Calculated properties

V2Co2Au (P4/mbm); HSE06 (remark: doubtful: it includes the strain energy of another functional's geometry); formation energy 0.17 eV/atom
WIrRh (P2_1/m); HISS; theoretical band gap 0.00 eV
Ta6W5Ru (Immm), (001) surface, 13.6 Å film; HSE06; theoretical band gap 0.00 eV
K5CuBi2 (R-3m); PET-OMat-S (machine-learned potential); shear modulus (Hill average) 5.71 GPa; Young's modulus (Hill average) 15.03 GPa; elastic constant C11 26.78 GPa; elastic constant C12 11.54 GPa; elastic constant C13 3.46 GPa; elastic constant C33 32.33 GPa
(010)-oriented Y6BiSe5 surface (C2/m), 18.4 Å film; PBEsol; surface energy 0.98 J/m2
Sc2RuIr, (110) surface slab, about 9 Å thick; PBEsol; lattice constant a 4.489 Å; lattice constant b 6.348 Å; mean distance to the nearest neighbour 2.691 Å; height between the outermost atoms 6.750 Å
thortveitite-type indium germanate (C2/m), substitutional carbon impurity at the oxygen site (site 2 of 3), 14.3% C; SCAN; theoretical widest gap near the Fermi level 1.325 eV; theoretical gap between filled and empty levels 1.325 eV; vs observed: undoped In2Ge2O7 (C2/m): band gap = 4.43 eV
Ti4BiSb3 (R3); vdW-DF-C09 (remark: doubtful: it includes the strain energy of another functional's geometry); formation energy -0.43 eV/atom
ScAlN2 (P2/m), neutral missing nitrogen atom (site 3 of 4), 32-atom cell, from the pure elements; LDA (remark: doubtful: it includes the strain energy of another functional's geometry); formation energy 4.28 eV
(010)-oriented Li3AlGa2O6 surface (Cm), 13.8 Å film; r2SCAN; theoretical smallest direct gap 2.211 eV
(110)-oriented MgPdAuZn surface (F-43m), 13.3 Å film; r²SCAN+SOC; density of states within about 0.2 eV of the Fermi level 0.386 states/eV per atom
Ta10Ge5Si (F222), neutral Ge vacancy (10-fold site), 32-atom cell, from the pure elements; r2SCAN; formation energy 3.80 eV